Formula	System	Theory	Remark	Result
bare Ru(0001)	reaction [C5H14NSi]* + RuCp2 → C5H5* + [C5H14NSi]Ru(C5H5)* (RuCp2 = bis(cyclopentadienyl)ruthenium) at a full inhibitor layer of (dimethylamino)trimethylsilane (bound by SiMe3(NMe2) → SiC5H14N* + ½ H2; 1.9 per nm²), 1.57 nm² cell	rev-vdW-DF2//r2SCAN+rVV10	not checked against measurements; from a constrained structure, not a true saddle	transition-state level, with the zero of energy at the separated reactants 2.91 eV; E$_a$ from the adsorbed state 3.39 eV
a-SiO$_2$ slab with 4.1 surface OH per nm²	reaction O-H* + HfCpCl3 → O-Hf(C5H5)Cl2* + HCl (HfCpCl3 = trichloro(cyclopentadienyl)hafnium) at a full inhibitor layer of bis(dimethylamino)dimethylsilane (bound by SiMe2(NMe2)2 + H* → SiC4H12N* + C2H7N; 2.1 per nm²), less one molecule per cell,, 1.45 nm² supercell	rev-vdW-DF2//r2SCAN+rVV10	not checked against measurements; one patch of a glass that a learned potential made; the reference layer relaxed to a lower form; the slab has a lower form	transition-state level, with the zero of energy at the separated reactants 0.08 eV; E$_a$ from the adsorbed state 0.75 eV; transition-state destabilization by the inhibitor (positive if raised), inhibited minus uninhibited surface at their respective best sites 0.41 eV; reaction energy with the products still adsorbed, referenced to the separated reactants -0.32 eV; reaction energy between isolated reactants and isolated products -0.03 eV
a-Al$_2$O$_3$ slab with 7.2 surface OH per nm²	reaction [C2H5O]* + Ru(EtCp)2 → EtCp* + [C2H5O]Ru(EtCp) (Ru(EtCp)2 = bis(ethylcyclopentadienyl)ruthenium) at a full inhibitor layer of ethanol (bound by EtOH + OH* → C2H5O* + H2O; 5.4 per nm²), 1.11 nm² supercell	ωB97M-V//r2SCAN+rVV10	not checked against measurements; from a constrained structure, not a true saddle; one patch of a glass that a learned potential made; the slab has a lower form	transition-state level, with the zero of energy at the separated reactants 4.09 eV; E$_a$ from the adsorbed state 4.99 eV
amorphous HfO2 with 6.7 OH per nm²	reaction O-H* + HfI4 → O-HfI3* + HI at a full inhibitor layer of (dimethylamino)trimethylsilane (bound by SiMe3(NMe2) + H* → SiC3H9* + C2H7N; 2.5 per nm²), less one molecule per cell,, 1.19 nm² cell	ωB97M-V//r2SCAN+rVV10	not checked against measurements; a higher saddle may lie on the way; a lower path may exist; one patch of a glass that a learned potential made; the top may be a constrained point on the way into the layer	transition-state level, with the zero of energy at the separated reactants -0.73 eV; transition-state destabilization by the inhibitor (positive if raised), inhibited minus uninhibited surface at their respective best sites 1.52 eV
W(110) (clean surface)	reaction Hf(MeCp)2Me(OMe) → C14H19HfO* + H* (by C-H scission; Hf(MeCp)2Me(OMe) = methoxo(methyl)bis(methylcyclopentadienyl)hafnium) at a full inhibitor layer of acetic acid (bound by AcOH → C2H3O2* + ½ H2; 7.4 per nm²), less one molecule per cell,, 1.48 nm² supercell	r2SCAN+rVV10	not checked against measurements; an unconfirmed saddle	transition-state level, with the zero of energy at the separated reactants 1.89 eV; E$_a$ from the adsorbed state 2.44 eV; transition-state destabilization by the inhibitor (positive if raised), inhibited minus uninhibited surface at their respective best sites 4.83 eV
Mo(110) (clean surface)	reaction Mo(CO)6 → Mo(CO)5* + CO* at a full inhibitor layer of hexafluoroacetylacetone (enol) (bound by Hhfac → C5HO2F6* + ½ H2; 2.6 per nm²), less one molecule per cell,, 1.54 nm² supercell	optB88-vdW//r2SCAN+rVV10	not checked against measurements; the top may be a constrained point on the way into the layer	transition-state level, with the zero of energy at the separated reactants -0.51 eV; transition-state destabilization by the inhibitor (positive if raised), inhibited minus uninhibited surface at their respective best sites 3.81 eV
Cu(111) (clean surface)	reaction [C4H10O3P]* + Ru(dmbd)(CO)3 → [C4H10O3P]Ru(dmbd)(CO)2* + CO (Ru(dmbd)(CO)3 = tricarbonyl(2,3-dimethylbutadiene)ruthenium) at a full inhibitor layer of butylphosphonic acid (bound by BuPO3H2 → PC4H10O3* + ½ H2; 5.4 per nm²), 1.48 nm² supercell	r2SCAN+rVV10	not checked against measurements; from a constrained structure, not a true saddle	transition-state level, with the zero of energy at the separated reactants 5.41 eV; E$_a$ from the adsorbed state 5.84 eV
amorphous Si$_3$N$_4$ with surface densities of 4.3 NH$_2$ and 4.3 NH per nm²	reaction N-H* + MoO2Cl2 → N-MoO2Cl* + HCl at a full inhibitor layer of butylamine (bound by BuNH2 → C4H11N*; 1.7 per nm²), less one molecule per cell,, 1.16 nm² supercell	rev-vdW-DF2//r2SCAN+rVV10	not checked against measurements; from a constrained structure, not a true saddle; its edge-sharing tetrahedra may be unusually reactive; one patch of a glass that a learned potential made; the products lie above the transition state; the slab has a lower form	transition-state level, with the zero of energy at the separated reactants -0.93 eV
a-InGaZnO$_4$ slab with 6.9 surface OH per nm²	reaction [C6H6N]* + HfCl4 → Cl* + [C6H6N]HfCl3 at a full inhibitor layer of aniline (bound by aniline + OH* → C6H6N* + H2O; 4.3 per nm²), less one molecule per cell,, 1.16 nm² supercell	r2SCAN+rVV10	not checked against measurements; from a constrained structure, not a true saddle; one patch of a glass that a learned potential made; the slab has a lower form	transition-state level, with the zero of energy at the separated reactants -0.46 eV; E$_a$ from the adsorbed state 0.81 eV
hydrogenated amorphous silicon carbonitride (a-SiCN:H, 39 at.% H, Si$_{36}$N$_{22}$C$_{28}$H$_{54}$ cell)	reaction Si-C + HF → Si-F + H-C of one molecule with one Si-C bond, scission of one 1.92 Å bond chosen for its low-lying transition state, with 2 N and 2 C around the attacked silicon and 1 H and 3 Si around the leaving carbon, whose other bonds lie 93°, 102° and 146° from it	r2SCAN on r2SCAN+rVV10 geometries	barely checked against measurements; the glass is a bond-switching model; probably about 0.2 eV too low, to judge by coupled cluster on molecules	transition-state energy relative to the gas-phase molecule and pristine glass 0.31 eV; energy barrier relative to the most stable pre-reaction complex at the bond 0.57 eV
bare TiSi$_2$(001) in the C54 phase	reaction Hf(NMe2)4 → Hf(NMe2)3* + NMe2* (Hf(NMe2)4 = tetrakis(dimethylamido)hafnium) at a full inhibitor layer of butanal (bound by butanal → C4H7O* + H*; 3.8 per nm²), less one molecule per cell,, 1.57 nm² supercell	optB88-vdW//r2SCAN+rVV10	not checked against measurements; from a constrained structure, not a true saddle; the inhibitors move aside, over an unknown barrier; the slab has a lower form	transition-state level, with the zero of energy at the separated reactants 0.65 eV; E$_a$ from the adsorbed state 1.96 eV; transition-state destabilization by the inhibitor (positive if raised), inhibited minus uninhibited surface at their respective best sites 3.36 eV
bare TiN(100)	reaction MoCl5 → MoCl4* + Cl* at a full inhibitor layer of pivalic acid (bound by tBuCOOH → C5H9O2* + ½ H2; 3.9 per nm²), less one molecule per cell,, 1.78 nm² cell	rev-vdW-DF2//r2SCAN+rVV10	not checked against measurements	transition-state level, with the zero of energy at the separated reactants -0.59 eV; transition-state destabilization by the inhibitor (positive if raised), inhibited minus uninhibited surface at their respective best sites 4.23 eV